When ZnIn2Ga6 (P2/m) is calculated with r²SCAN, the CIE 1976 lightness is 94, the a* value is 0.00, the CIE 1976 b* coordinate is -1 and the chroma (C*_ab) is 1.
When Sc2Ni3B6 (Cmmm) is calculated with r²SCAN, the CIE 1976 lightness is 78, the a* value is 1, the CIE 1976 b* coordinate is 4 and the chroma (C*_ab) is 4.